{"formula": "Hg1 Pt2 Si4 Zn1", "sg": "P-3m1, trigonal", "xc": "LDA", "density of states within about 0.4 eV of the Fermi energy [states/eV per atom]": 0.363}
{"formula": "W2C (tungsten hemicarbide)", "sg": "P-31m, trigonal", "case": "Ti_W defect, dopant: Ti, 16.7%", "xc": "PBEsol", "density of states within about 0.4 eV of the Fermi energy [states/eV per atom]": 0.434}
{"formula": "Al1 Cu1", "sg": "P-6m2, hexagonal", "xc": "r2SCAN", "remark": "doubtful", "density of states within about 0.4 eV of the Fermi energy [states/eV per atom]": 0.208}
{"formula": "B19 TiPt", "sg": "Pmma", "case": "Co substituting for Pt, 1 in 16", "xc": "r2SCAN", "density of states within about 0.4 eV of the Fermi energy [states/eV per atom]": 0.918}
{"formula": "PdAu", "sg": "R-3m", "case": "Hg substituting for Au, 1 in 16", "xc": "LDA", "density of states within about 0.4 eV of the Fermi energy [states/eV per atom]": 0.599}
{"formula": "Co6 Ge4 Si2 Zr1", "sg": "P-6m2, hexagonal", "xc": "r2SCAN+rVV10", "remark": "doubtful: the average over energy may be far from the value at the Fermi level itself, and can even change the other way", "density of states within about 0.4 eV of the Fermi energy [states/eV per atom]": 0.538}
{"formula": "fcc scandium(II) hydride", "case": "O_H defect, dopant: O, 12.5%", "xc": "r2SCAN", "density of states within about 0.4 eV of the Fermi energy [states/eV per atom]": 0.310}
{"formula": "AlB2-type yttrium diboride", "xc": "PW91", "density of states within about 0.4 eV of the Fermi energy [states/eV per atom]": 0.328}
{"formula": "Ga3In2Sb5", "sg": "R3m", "case": "neutral Ga-on-Sb antisite (site 1 of 5), 30-atom cell", "xc": "RPBE+D3", "density of states within about 0.4 eV of the Fermi energy [states/eV per atom]": 0.181}
{"formula": "C2 Hf1 Ta1", "sg": "P4/mmm, tetragonal", "xc": "LDA", "density of states within about 0.4 eV of the Fermi energy [states/eV per atom]": 0.239}
{"formula": "1T-tantalum(IV) selenide", "sg": "P-3m1, trigonal", "case": "P_Se defect, 25% P-doped, under -2.25% (0001) epitaxial strain", "xc": "r2SCAN+rVV10", "density of states within about 0.4 eV of the Fermi energy [states/eV per atom]": 0.374}
{"formula": "Ir1 Ni5 Pt2 Si8", "sg": "Pm, monoclinic", "case": "Pt_Ni^{×} defect (site 2 of 5), supercell size: 32 atoms", "xc": "LDA", "density of states within about 0.4 eV of the Fermi energy [states/eV per atom]": 0.261}
{"formula": "ScTe (scandium monotelluride)", "sg": "P63/mmc, hexagonal", "case": "Zr_Sc defect, dopant: Zr, 25%", "xc": "r2SCAN", "density of states within about 0.4 eV of the Fermi energy [states/eV per atom]": 0.691}
{"formula": "Al1 Ba1 Si1", "sg": "P-6m2, hexagonal", "xc": "r2SCAN", "density of states within about 0.4 eV of the Fermi energy [states/eV per atom]": 0.485}
{"formula": "W2SeTe3", "sg": "Pm", "xc": "r2SCAN+D3(BJ)", "density of states within about 0.4 eV of the Fermi energy [states/eV per atom]": 0.223}
{"formula": "cubic niobium stannide", "case": "Nb_Sn^{×} defect, supercell size: 32 atoms", "xc": "PBEsol", "remark": "doubtful: the average over energy may be far from the value at the Fermi level itself, and can even change the other way", "density of states within about 0.4 eV of the Fermi energy [states/eV per atom]": 0.980}
{"formula": "ZrCl (zirconium(I) chloride)", "case": "S_Cl defect in a sheet, dopant: S, 25%", "xc": "PBEsol", "remark": "doubtful", "density of states within about 0.4 eV of the Fermi energy [states/eV per atom]": 0.385}
{"formula": "Hf2 N5 Ti2 Zr1", "sg": "Imm2, orthorhombic", "xc": "MS2", "density of states within about 0.4 eV of the Fermi energy [states/eV per atom]": 0.387}
{"formula": "C3 Nb1 Ta1 V1", "sg": "P3m1, trigonal", "case": "Ta_Nb^{×} defect, supercell size: 24 atoms", "xc": "LDA", "density of states within about 0.4 eV of the Fermi energy [states/eV per atom]": 0.405}
{"formula": "S5 Se1 Ti6", "sg": "P-6m2, hexagonal", "xc": "GFN1-xTB (tight binding)", "density of states within about 0.4 eV of the Fermi energy [states/eV per atom]": 2.921}
{"formula": "Co3 Ni1 Si8", "sg": "Pm-3m, cubic", "xc": "PW91", "remark": "doubtful", "density of states within about 0.4 eV of the Fermi energy [states/eV per atom]": 0.289}
{"formula": "fcc Ir", "sg": "Fm-3m", "case": "Cu substituting for Ir, 1 in 27", "xc": "LDA", "density of states within about 0.4 eV of the Fermi energy [states/eV per atom]": 0.955}
{"formula": "C2 Nb1 Si1", "sg": "P63mc, hexagonal", "xc": "PW91", "density of states within about 0.4 eV of the Fermi energy [states/eV per atom]": 0.412}
{"formula": "CuRh2S4", "sg": "I41/amd", "case": "Ag substituting for Cu, 1 in 4", "xc": "PBEsol", "remark": "doubtful", "density of states within about 0.4 eV of the Fermi energy [states/eV per atom]": 0.482}